Relaxed structures from a DFT study of F on N's site at the perfect basal screw dislocation in GaN (P63mc)

They can include metastable forms and reference structures, such as a clean host or a free molecule. Learned potentials proposed many of the starting structures, and made any amorphous part.

The defect in the dipole's cell (FGa288N287, charge +1, net moment 1 μB), relaxed in r2SCAN:
576
Lattice="16.6421 -15.5336 1.5917 16.5744 15.5336 -1.592 0 0 12.7345" pbc="T T T"
N 23.261 7.478 -0.651
Ga 10.365 8.086 -0.642
Ga 23.244 5.55 -0.523
N 12.206 7.454 -0.485
Ga 21.419 8.11 -0.498
N 21.434 10.056 -0.488
Ga 12.212 10.67 -0.508
N 21.418 4.886 -0.374
Ga 12.22 5.501 -0.421
N 17.739 7.459 -0.402
Ga 15.898 8.092 -0.402
N 15.902 10.043 -0.413
Ga 17.741 10.682 -0.4
N 15.906 4.864 -0.311
Ga 17.738 5.51 -0.314
N 17.737 12.632 -0.331
Ga 15.899 13.265 -0.315
N 12.206 2.262 -0.183
Ga 21.339 2.939 -0.175
N 17.726 2.274 -0.123
Ga 15.891 2.914 -0.14
N 15.93 -0.319 0.139
Ga 17.757 0.326 0.116
N 21.438 -0.318 0.214
Ga 12.241 0.317 0.183
N 3.862 2.276 0.201
Ga 29.768 2.92 0.199
N 17.769 -2.904 0.321
Ga 15.929 -2.268 0.3
Ga 23.239 0.339 0.31
N 12.246 -2.921 0.394
Ga 21.455 -2.273 0.414
N 10.431 -0.324 0.381
Ga 10.415 -2.267 0.538
N 25.974 2.252 0.469
Ga 23.307 -4.849 0.64
N 23.298 -2.888 0.608
Ga 7.612 2.904 0.556
N 7.614 4.854 0.604
N 10.402 -5.504 0.664
Ga 26.03 5.54 0.703
N 27.012 -5.491 0.911
Ga 6.701 -4.841 0.949
N 9.431 7.444 0.935
Ga 24.195 8.116 0.919
N 6.693 -2.889 0.969
Ga 27.023 -2.271 1.014
N 24.211 4.875 1.035
Ga 9.444 5.49 0.956
N 27.033 -0.323 1.136
N 20.498 7.469 1.11
Ga 13.136 8.085 1.114
N 13.141 10.034 1.089
Ga 20.504 10.688 1.12
N 28.854 -2.914 1.173
Ga 4.857 -2.267 1.175
N 9.395 2.249 1.241
Ga 24.197 2.926 1.152
N 13.148 4.859 1.195
Ga 20.488 5.526 1.219
N 14.977 7.453 1.19
Ga 18.657 8.1 1.185
N 18.665 10.048 1.184
Ga 14.979 10.673 1.18
Ga 6.648 0.352 1.315
N 18.659 4.872 1.288
Ga 14.982 5.502 1.267
N 14.98 12.623 1.261
Ga 18.663 13.269 1.269
N 4.841 -0.316 1.385
N 32.537 -0.318 1.429
Ga 28.846 0.319 1.374
N 20.446 2.274 1.436
Ga 13.135 2.912 1.399
Ga 1.152 0.328 1.466
N 14.969 2.27 1.467
Ga 18.625 2.923 1.459
N 15.003 -13.266 1.711
Ga 18.684 -12.611 1.743
N 18.678 -0.319 1.737
Ga 14.999 0.321 1.714
N 13.176 -0.324 1.791
Ga 20.497 0.333 1.76
N 28.809 2.268 1.767
Ga 4.798 2.927 1.833
N 18.698 -10.661 1.907
Ga 15.024 -10.025 1.923
N 15.009 -2.909 1.909
Ga 18.687 -2.27 1.908
N 13.183 -10.67 1.997
Ga 20.536 -10.021 1.992
N 15.008 -8.079 1.995
Ga 18.694 -7.439 2.005
N 18.696 -5.489 1.997
Ga 15.01 -4.856 1.996
N 20.527 -2.904 2.005
Ga 13.17 -2.272 1.959
N 24.282 -0.306 2.006
Ga 9.447 0.321 1.963
N 6.593 2.244 2.02
Ga 26.991 2.923 2.029
N 20.533 -8.072 2.087
Ga 13.172 -7.436 2.073
N 13.171 -5.494 2.084
Ga 20.536 -4.857 2.065
N 9.465 -2.903 2.172
Ga 24.244 -2.262 2.21
N 26.997 4.864 2.225
Ga 6.664 5.487 2.185
N 9.456 -8.062 2.266
Ga 24.235 -7.452 2.289
N 24.241 -5.494 2.252
Ga 9.474 -4.85 2.271
N 7.632 -5.474 2.525
Ga 26.079 -4.862 2.49
N 23.264 7.455 2.527
Ga 10.367 8.076 2.54
N 26.069 -2.907 2.561
Ga 7.642 -2.252 2.551
N 10.389 4.851 2.59
Ga 23.26 5.507 2.637
Ga 26.051 0.316 2.739
N 12.208 7.448 2.699
Ga 21.427 8.104 2.688
N 21.435 10.052 2.697
Ga 12.214 10.659 2.675
N 3.926 -2.897 2.766
Ga 29.786 -2.277 2.791
N 7.688 -0.309 2.758
N 23.193 2.248 2.818
Ga 10.379 2.908 2.831
N 21.426 4.879 2.804
Ga 12.221 5.497 2.763
N 17.739 7.459 2.784
Ga 15.899 8.089 2.783
N 15.905 10.039 2.77
Ga 17.743 10.68 2.785
N 29.79 -0.325 2.941
N 15.904 4.863 2.874
Ga 17.736 5.51 2.874
N 17.743 12.63 2.854
Ga 15.907 13.261 2.867
N 2.082 -0.315 3.032
Ga 3.907 0.341 3.024
Ga 31.618 0.318 3.04
N 12.206 2.263 3.002
Ga 15.885 2.914 3.048
Ga 21.391 2.929 2.978
N 17.716 2.272 3.069
N 17.762 -13.26 3.312
Ga 15.937 -12.618 3.321
N 15.924 -0.32 3.326
Ga 17.75 0.325 3.305
N 21.444 -0.321 3.391
Ga 12.241 0.317 3.368
N 3.865 2.276 3.385
Ga 29.765 2.912 3.363
N 15.941 -10.67 3.498
Ga 17.779 -10.024 3.506
N 17.766 -2.905 3.508
Ga 15.927 -2.269 3.486
Ga 23.251 0.341 3.466
N 21.463 -10.656 3.586
Ga 12.257 -10.023 3.618
N 17.771 -8.075 3.591
Ga 15.933 -7.44 3.587
N 15.932 -5.492 3.59
Ga 17.771 -4.855 3.581
N 12.247 -2.915 3.579
Ga 21.456 -2.276 3.595
N 10.43 -0.323 3.565
N 25.987 2.237 3.556
N 12.239 -8.078 3.669
Ga 21.464 -7.445 3.694
N 21.467 -5.492 3.672
Ga 12.246 -4.859 3.683
Ga 10.414 -2.266 3.724
Ga 7.611 2.904 3.741
Ga 10.402 -7.434 3.84
Ga 23.305 -4.857 3.821
N 23.295 -2.899 3.788
N 7.613 4.854 3.789
N 23.302 -8.092 3.86
N 10.406 -5.49 3.853
Ga 26.047 5.504 3.857
N 27.016 -5.505 4.093
Ga 6.699 -4.835 4.138
Ga 9.444 5.489 4.141
N 9.432 7.443 4.121
Ga 24.2 8.097 4.095
N 6.692 -2.885 4.155
Ga 27.026 -2.287 4.187
N 24.222 4.853 4.209
N 27.048 -0.34 4.298
Ga 24.216 2.903 4.284
N 20.501 7.463 4.293
Ga 13.138 8.079 4.298
N 13.145 10.028 4.272
Ga 20.506 10.684 4.305
N 28.859 -2.926 4.355
Ga 4.855 -2.265 4.36
N 9.393 2.25 4.426
N 13.148 4.859 4.381
Ga 20.497 5.516 4.396
N 14.978 7.451 4.375
Ga 18.661 8.097 4.369
N 18.666 10.046 4.37
Ga 14.983 10.668 4.364
N 14.989 12.617 4.443
Ga 28.86 0.302 4.548
Ga 6.647 0.352 4.5
N 18.665 4.87 4.471
Ga 14.982 5.501 4.452
Ga 18.662 13.268 4.456
N 4.839 -0.315 4.571
N 32.551 -0.322 4.61
Ga 1.161 0.327 4.649
N 20.468 2.272 4.601
Ga 13.134 2.912 4.585
Ga 18.642 2.92 4.635
N 14.968 2.269 4.655
N 15.013 -13.267 4.894
Ga 18.688 -12.611 4.926
N 18.684 -0.319 4.919
Ga 14.998 0.321 4.901
Ga 20.506 0.333 4.937
N 28.826 2.249 4.935
N 13.175 -0.324 4.977
Ga 4.796 2.926 5.019
N 18.699 -10.661 5.091
Ga 15.023 -10.028 5.105
N 15.008 -2.91 5.095
Ga 13.17 -2.272 5.146
Ga 18.689 -2.27 5.091
Ga 9.446 0.321 5.148
Ga 27.014 2.914 5.094
N 13.187 -10.677 5.177
Ga 20.537 -10.021 5.177
N 15.009 -8.081 5.178
Ga 18.695 -7.439 5.19
N 18.696 -5.489 5.182
Ga 15.009 -4.858 5.182
Ga 20.536 -4.859 5.249
N 20.528 -2.905 5.188
N 24.285 -0.323 5.172
N 6.591 2.244 5.205
N 20.534 -8.073 5.273
Ga 13.171 -7.444 5.255
N 13.171 -5.499 5.268
N 9.462 -8.085 5.443
N 24.238 -5.501 5.435
N 9.464 -2.904 5.358
Ga 24.245 -2.274 5.384
N 27.005 4.844 5.393
Ga 6.664 5.488 5.371
Ga 24.234 -7.457 5.473
Ga 9.473 -4.852 5.459
N 7.634 -5.487 5.706
Ga 26.077 -4.878 5.668
N 26.067 -2.929 5.73
Ga 7.642 -2.251 5.737
N 23.27 7.443 5.706
Ga 10.367 8.08 5.727
N 10.389 4.852 5.775
Ga 23.27 5.494 5.805
N 7.687 -0.308 5.943
Ga 26.058 0.292 5.869
Ga 12.22 5.499 5.948
N 12.208 7.451 5.885
Ga 21.432 8.096 5.869
N 21.438 10.046 5.881
Ga 12.222 10.65 5.859
N 3.925 -2.899 5.952
Ga 29.796 -2.291 5.969
N 23.198 2.238 5.997
Ga 10.378 2.909 6.016
N 21.432 4.874 5.985
N 17.74 7.456 5.968
Ga 15.899 8.088 5.968
N 15.903 10.038 5.958
Ga 17.742 10.679 5.969
N 17.739 12.63 6.04
N 29.817 -0.341 6.111
Ga 21.4 2.925 6.149
N 15.907 4.862 6.059
Ga 17.74 5.507 6.056
Ga 15.901 13.261 6.055
N 2.079 -0.315 6.222
Ga 3.905 0.341 6.211
Ga 31.634 0.314 6.218
N 12.204 2.263 6.186
N 17.729 2.272 6.249
Ga 15.893 2.913 6.231
N 17.77 -13.261 6.495
Ga 15.946 -12.618 6.498
N 15.93 -0.32 6.51
Ga 17.757 0.324 6.488
Ga 29.786 2.906 6.519
N 21.45 -0.326 6.57
Ga 12.24 0.318 6.553
Ga 23.257 0.335 6.628
N 25.982 2.217 6.624
N 3.862 2.276 6.572
N 15.941 -10.67 6.682
Ga 17.778 -10.025 6.691
N 17.769 -2.905 6.693
Ga 15.928 -2.27 6.671
N 10.43 -0.324 6.75
N 21.463 -10.656 6.771
Ga 12.261 -10.033 6.795
N 17.771 -8.076 6.776
Ga 15.932 -7.443 6.771
N 15.933 -5.495 6.775
Ga 17.772 -4.855 6.766
N 12.245 -2.923 6.764
Ga 21.459 -2.278 6.777
N 12.241 -8.089 6.852
Ga 21.465 -7.444 6.879
N 21.468 -5.49 6.858
Ga 12.243 -4.869 6.867
Ga 10.414 -2.267 6.908
Ga 7.611 2.904 6.925
N 23.302 -8.09 7.047
Ga 10.4 -7.457 7.023
N 10.403 -5.507 7.037
Ga 23.308 -4.858 7.005
N 23.3 -2.898 6.971
N 7.614 4.855 6.973
Ga 26.055 5.454 7.039
N 27.015 -5.498 7.282
Ga 6.702 -4.845 7.32
N 6.693 -2.892 7.339
Ga 27.041 -2.333 7.339
Ga 9.444 5.491 7.326
N 9.431 7.446 7.306
Ga 24.207 8.082 7.274
N 27.097 -0.403 7.392
Ga 24.226 2.904 7.447
N 24.22 4.845 7.393
N 28.875 -2.939 7.536
Ga 4.857 -2.268 7.544
N 20.503 7.459 7.475
Ga 13.136 8.084 7.486
N 13.14 10.034 7.466
Ga 14.979 10.671 7.55
Ga 20.506 10.683 7.487
N 9.393 2.249 7.61
N 13.149 4.86 7.564
Ga 14.983 5.501 7.635
Ga 20.5 5.513 7.575
N 14.977 7.452 7.559
Ga 18.662 8.096 7.551
N 18.667 10.045 7.554
N 14.976 12.622 7.631
Ga 18.662 13.268 7.64
Ga 28.893 0.274 7.708
Ga 6.647 0.352 7.684
N 18.668 4.867 7.654
N 4.84 -0.317 7.755
N 32.537 -0.321 7.807
Ga 1.152 0.326 7.839
N 14.97 2.269 7.836
N 20.484 2.267 7.782
Ga 13.136 2.912 7.768
Ga 18.65 2.918 7.818
N 15.029 -13.272 8.071
Ga 18.683 -12.613 8.115
N 18.694 -0.318 8.104
Ga 15 0.32 8.084
Ga 20.521 0.326 8.121
N 28.882 2.22 8.094
N 13.176 -0.325 8.159
Ga 27.055 2.756 8.162
Ga 4.797 2.927 8.203
N 18.698 -10.662 8.277
Ga 15.019 -10.033 8.29
N 15.007 -2.913 8.278
Ga 13.17 -2.273 8.328
Ga 18.692 -2.269 8.275
N 24.297 -0.312 8.347
Ga 9.446 0.321 8.331
N 13.181 -10.688 8.36
Ga 20.536 -10.021 8.362
N 15.006 -8.086 8.363
Ga 13.165 -7.459 8.441
Ga 18.695 -7.439 8.374
N 18.699 -5.488 8.366
Ga 15.007 -4.863 8.365
Ga 20.539 -4.855 8.434
N 20.534 -2.899 8.374
N 6.591 2.244 8.389
N 20.534 -8.072 8.457
N 13.169 -5.511 8.454
N 9.464 -2.909 8.542
N 9.469 -8.124 8.63
N 24.244 -5.489 8.622
Ga 9.473 -4.857 8.64
Ga 24.247 -2.273 8.565
N 26.975 4.705 8.592
Ga 6.664 5.491 8.554
Ga 24.236 -7.449 8.658
N 7.638 -5.499 8.888
Ga 26.082 -4.859 8.86
N 26.079 -2.895 8.92
Ga 7.642 -2.254 8.92
Ga 26.121 0.227 8.921
N 23.267 7.448 8.887
Ga 10.365 8.085 8.911
N 10.389 4.852 8.958
Ga 23.261 5.505 8.984
Ga 12.206 10.675 9.045
N 3.925 -2.9 9.135
N 7.688 -0.311 9.126
Ga 12.22 5.5 9.131
N 12.205 7.452 9.069
N 17.74 7.457 9.15
Ga 21.429 8.099 9.05
N 15.903 10.041 9.141
N 21.437 10.048 9.063
Ga 29.782 -2.284 9.162
N 23.268 2.258 9.224
Ga 10.379 2.909 9.198
N 15.907 4.863 9.241
N 21.431 4.867 9.168
Ga 17.74 5.507 9.237
Ga 15.899 8.091 9.151
Ga 17.741 10.68 9.152
N 17.736 12.631 9.222
Ga 15.899 13.264 9.238
N 29.774 -0.33 9.324
Ga 21.404 2.917 9.326
N 2.079 -0.316 9.406
Ga 3.905 0.34 9.394
Ga 31.605 0.317 9.413
N 12.205 2.262 9.369
N 17.729 2.272 9.428
Ga 15.893 2.914 9.412
N 17.756 -13.261 9.685
Ga 15.927 -12.623 9.693
N 15.931 -0.32 9.692
Ga 12.241 0.318 9.735
Ga 17.759 0.325 9.669
Ga 29.731 2.915 9.738
N 21.479 -0.308 9.757
Ga 23.306 0.342 9.84
N 3.861 2.275 9.754
N 15.937 -10.675 9.868
Ga 17.775 -10.027 9.874
Ga 17.772 -4.854 9.948
N 12.245 -2.922 9.946
N 17.769 -2.904 9.875
Ga 15.929 -2.27 9.852
N 10.43 -0.324 9.932
N 21.464 -10.656 9.954
Ga 12.236 -10.074 9.982
N 12.227 -8.12 10.037
N 17.77 -8.077 9.958
Ga 15.932 -7.444 9.953
N 15.934 -5.495 9.957
N 21.473 -5.486 10.041
Ga 12.242 -4.867 10.047
Ga 21.467 -2.265 9.962
Ga 21.466 -7.441 10.062
Ga 10.414 -2.267 10.09
Ga 7.612 2.905 10.108
N 23.303 -8.086 10.23
Ga 10.396 -7.461 10.202
N 10.403 -5.512 10.219
Ga 23.31 -4.847 10.193
N 23.308 -2.884 10.159
N 7.614 4.855 10.155
Ga 26.037 5.448 10.218
N 27.011 -5.492 10.467
Ga 6.704 -4.848 10.5
N 6.694 -2.895 10.521
F 25.767 2.501 10.496
Ga 9.444 5.492 10.508
N 9.431 7.447 10.489
Ga 24.203 8.085 10.457
Ga 27.008 -2.244 10.553
N 24.179 4.897 10.603
N 13.137 10.041 10.64
N 28.837 -2.9 10.726
Ga 4.858 -2.268 10.726
N 26.986 -0.248 10.651
N 13.148 4.86 10.747
N 14.975 7.454 10.741
N 20.503 7.462 10.657
Ga 13.135 8.089 10.665
Ga 18.66 8.097 10.734
N 18.666 10.046 10.736
Ga 14.976 10.677 10.731
Ga 20.504 10.687 10.668
N 9.394 2.249 10.792
Ga 23.922 3.019 10.825
N 18.665 4.87 10.837
Ga 14.982 5.503 10.817
Ga 20.496 5.516 10.759
N 14.97 12.629 10.811
Ga 18.661 13.27 10.821
N 4.841 -0.318 10.937
Ga 28.821 0.328 10.916
Ga 6.648 0.352 10.866
N 32.535 -0.318 10.986
Ga 1.15 0.328 11.02
N 14.97 2.269 11.017
N 20.48 2.279 10.967
Ga 13.136 2.912 10.95
Ga 18.644 2.92 10.997
N 14.986 -13.267 11.272
Ga 18.683 -12.612 11.297
N 13.176 -0.325 11.342
N 18.695 -0.315 11.284
Ga 15 0.32 11.265
Ga 20.52 0.336 11.299
N 28.754 2.283 11.324
Ga 4.797 2.927 11.385
N 18.698 -10.662 11.459
Ga 15.016 -10.032 11.47
Ga 20.536 -10.02 11.544
N 15.005 -8.084 11.544
N 18.699 -5.488 11.548
Ga 15.008 -4.86 11.546
N 15.008 -2.911 11.46
Ga 13.17 -2.273 11.51
Ga 18.693 -2.267 11.457
Ga 9.447 0.321 11.514
N 13.174 -10.68 11.552
N 20.534 -8.071 11.639
Ga 13.166 -7.45 11.612
Ga 18.695 -7.439 11.556
N 13.17 -5.505 11.63
Ga 20.539 -4.854 11.616
N 20.534 -2.899 11.553
N 24.275 -0.283 11.577
N 6.592 2.244 11.571
N 9.465 -2.908 11.723
Ga 6.664 5.49 11.736
N 9.462 -8.127 11.804
Ga 24.237 -7.446 11.842
N 24.244 -5.486 11.805
Ga 9.473 -4.855 11.82
Ga 24.242 -2.247 11.764
Ga 27.06 3.034 11.831
N 26.997 4.921 11.808
Ga 26.08 -4.847 12.041
N 7.637 -5.497 12.072
N 26.071 -2.882 12.11
Ga 7.643 -2.253 12.101
N 10.39 4.852 12.141
N 3.924 -2.897 12.317
Ga 29.777 -2.265 12.342
N 7.689 -0.31 12.308
Ga 26.032 0.329 12.311
N 23.142 2.266 12.442
Ga 10.38 2.908 12.381
N 29.768 -0.308 12.49
N 2.079 -0.314 12.586
Ga 3.905 0.341 12.576
Ga 31.606 0.317 12.59
N 17.756 -13.259 12.864
Ga 15.929 -12.617 12.87
N 15.936 -10.669 13.049
N 21.464 -10.656 13.137
Ga 17.775 -10.024 13.056
N 17.769 -8.075 13.141
Ga 15.931 -7.441 13.135
N 15.932 -5.493 13.139
Ga 17.772 -4.854 13.131
Ga 12.272 -10.002 13.17
N 12.242 -8.069 13.221
Ga 21.465 -7.442 13.245
N 21.469 -5.487 13.224
Ga 12.243 -4.867 13.229
N 23.302 -8.088 13.411
Ga 10.395 -7.453 13.38
